Calculated properties

Si(100)-2×1 saturated with one NH2 and one H per dimer (NH2 groups aligned on one side of the row), band of the bend of SiH bonded to three Si (2 modes per cell) at the reacting site after the step N-H* + SiMe3(NMe2) → N-SiMe3* + HNMe2, simulation cell of 1.2 nm² | r2SCAN+rVV10 (remark: the product may have lower forms) | intensity-weighted ⟨ν̃_harm⟩: 615 cm-1 | harmonic vibrational frequency upon H-to-D isotopic substitution: 456 cm-1